DFT results

Task: estimate the r²SCAN+rVV10//PBE0-D3(BJ) result for the gas-phase reaction BH2Br → BBr + H2 (remark: not checked against measurements).
Answer: enthalpy change for the reaction at 298 K 288.2 kJ/mol

Task: estimate the RPBE on rescaled r²SCAN geometries result for an unsupported (101̄0) film with a thickness of 1.12 nm, made of Pd2 Si1 (No. 189) (14 atomic planes, Pd termination top and bottom, bulk-truncated d12(Pd–Si) = 0.34 Å, 300 K, I ∥ [12̄10]) (remark: not checked against measurements).
Answer: ballistic electrical conductance per unit width with a rigid -0.2 eV shift of the Fermi level 5.37 G₀/nm, ballistic electrical conductance per unit width with a rigid -0.1 eV shift of the Fermi level 4.16 G₀/nm, ballistic electrical conductance per unit width with a rigid +0.1 eV shift of the Fermi level 5.35 G₀/nm and ballistic electrical conductance per unit width with a rigid +0.2 eV shift of the Fermi level 5.54 G₀/nm

Q: What does RPBE//rev-vdW-DF2 give for HCOOH adsorbed on Ru(0001) in the presence of 1.3 preadsorbed ethylbenzene molecules per nm² (1.59 nm² cell, PhEt: ethylbenzene) (remark: the same calculation in rev-vdW-DF2 missed its lab check on clean surfaces)?
A: The E_ads (negative if bound) is -0.03 eV.

Q: What does RPBE//r²SCAN+rVV10 give for the reaction Hf(NMe2)4 → Hf(NMe2)3* + NMe2* (dissociative adsorption) on β-Si₃N₄(0001), bare (1.50 nm² simulation cell) (remark: not checked against measurements; other bonds change too)?
A: The reaction energy ΔE, separated reactants → product is -2.14 eV.

Task: estimate the LC-ωPBE-D3(BJ)/SMD//B3LYP-D4 result for the aqueous cleavage of the Si-O bond of Si(OH)3-OH by NH3 (3 further explicit waters, etchant at 1 mol/L, associative path) (remark: this method missed its lab check; the change with temperature is unreliable).
Answer: log10 of the Eyring rate constant per bond (s⁻¹) at 80 °C and 1 M etchant -5.0

Q: What does DD-r²SCAN give for a W interstitial defect in zinc-blende Si₀.₅Ge₀.₅ (No. 216) (ordered alloy, total magnetic moment 1 μB for q = +1 and 0 μB for q = 0) (remark: other motions may carry the capture; such barriers missed their lab check, and real ones can be far lower)?
A: The Marcus electron-capture barrier, q = +1 is 1.55 eV.

Task: estimate the HSE06 ΔSCF on r²SCAN geometries result for an O atom (of a hydroxyl; neighbours In at 2.15 Å (which has 5 O), In at 2.19 Å (5 O); H at 0.982 Å; 0.98 Å from the defect) at interstitial H (charge -1; as a hydroxyl; nearest metals In at 2.7 Å, In at 2.7 Å, In at 2.7 Å, Ga at 2.8 Å and In at 3.2 Å) in amorphous indium-gallium oxide (3:1 In:Ga) (remark: a learned potential made the glass; metals trap two of the electrons, and in HSE06 such forms are almost never as stable as charge +1; includes a lasting rearrangement of the glass; without the cell's charged background, about 0.2 eV higher per unit of positive charge).
Answer: O 1s binding energy relative to the average for oxygen in the defect-free film 1.32 eV

Task: estimate the PBEsol result for the band of the antisymmetric deformation of CH3 bonded to N (mixed with the antisymmetric deformation of CH3 bonded to C; scissor of CH2 bonded to C and N; 7 modes per cell) at the reacting site after the step N-H* + Hf(NEtMe)4 → N-Hf(NEtMe)3* + HNEtMe on AlN(101̄0) with 1 ML NH₂ atop surface Al and 1 ML H atop surface N (one per site) (slab model with a cell area of 0.9 nm²) (remark: the product may have lower forms).
Answer: intensity-weighted mean harmonic frequency 1415 cm^-1

Task: estimate the LAK + Boltzmann transport with a constant mean free path result for LaOs2Si2 (I4/mmm) (r2SCAN structure) (remark: not checked against measurements).
Answer: transverse Lorentz-force magnetoresistance Δρ/ρ (mean over three axes, B × MFP = 100 T nm) 0.70 %, transverse Lorentz-force magnetoresistance Δρ/ρ (mean over three axes, B × MFP = 1000 T nm) 20 %, longitudinal orbital magnetoresistance Δρ/ρ at Bℓ = 100 T nm, averaged over three axes 0.19 % and longitudinal orbital magnetoresistance Δρ/ρ at Bℓ = 1000 T nm, averaged over three axes 3.5 %

Q: What does scalar-relativistic ωB97M-V give for an isolated system of one neutral niobium atom and one neutral rhenium atom (lowest electronic state found, head-on collision, vs. center-of-mass energy) (remark: not checked against measurements)?
A: The minimum internuclear distance at a collision energy of 300 eV is 0.939 angstrom, the minimum internuclear distance at a collision energy of 1000 eV is 0.710 angstrom and the minimum internuclear distance at a collision energy of 3000 eV is 0.523 angstrom.

Task: estimate the harmonic transition-state theory on RPBE//rev-vdW-DF2 result for the reaction PhEt* → cyclo[C(CHCH3)CHCHCHCHCH]* + H* on Mo(111) (PhEt: ethylbenzene).
Answer: log10(kf/s⁻¹) at 200 °C 10.6, log10(kf/s⁻¹) at 300 °C 11.0, log10(kf/s⁻¹) at 400 °C 11.3, log10 of the reverse rate coefficient in s⁻¹ per surface site at 300 °C, for unit coverages of the reacting species 6.6 and log10 of the reactive sticking coefficient at 300 °C -6.1

Task: estimate the LAK + defect scattering theory result for off-center B on the Si site in Ru1 Si1 (No. 221) (remark: not checked against measurements).
Answer: Δρ0/c in the dilute limit 2.96 μΩ cm per at.%

Task: estimate the HSE06 on r²SCAN geometries result for an In atom (neighbours O at 2.09, 2.09, 2.10 and 2.19 Å; nearest metal In at 2.98 Å; 2.17 Å from the defect) at an O vacancy (charge +1; the missing O was bonded to 3 In and 1 Ga; nearest metals In at 2.0 Å, In at 2.2 Å, In at 2.3 Å, Ga at 2.9 Å and Zn at 3.2 Å) in amorphous In-Ga-Zn-O (In:Ga:Zn = 3:1:2) (remark: not checked against measurements; a learned potential made the glass; this method's Ga and In couplings were 30 to 70% too small in two measured radicals; the isotropic part lacks core polarization; this form is never the stable one in HSE06).
Answer: a_iso(¹¹⁵In) 1045 MHz, principal value of A(¹¹⁵In) with the smallest magnitude 983 MHz, intermediate-magnitude principal value of the ¹¹⁵In hyperfine tensor 986 MHz and principal value of A(¹¹⁵In) with the largest magnitude 1167 MHz

Task: estimate the PBE0-D3(BJ)//ωB97X-D3(BJ) result for the electron-attachment-induced cleavage of vapor-phase GaF₂Br into neutral GaFBr and the atomic fluorine anion (remark: not checked against measurements).
Answer: thermochemical reaction threshold ΔE(0 K) 1.72 eV

Q: What does r²SCAN on PBEsol geometries give for randomly distributed Ni vacancies in Ni1 Si2 (No. 225) (9% of Ni sites, equivalent to 2.9 per 100 total lattice sites)?
A: The approximate percentage of the projected density of states at EF on Ni atoms is 63 % and the approximate percentage of the projected density of states at EF on Si atoms is 37 %.

Q: What does ωB97M-V//ωB97X-D3(BJ) give for the gas-phase dissociative ionization e⁻ + ZnCl(Me-amd) → ZnCl + Me-amd⁺ (rearranged) + 2 e⁻ (Me-amd: N,N'-dimethylacetamidinato) (remark: not checked against measurements)?
A: The thermochemical reaction threshold ΔE(0 K) is 11.88 eV.